TASK predicts that C2BiO3 in #12 has a computed E_g (direct) of 3.224 eV.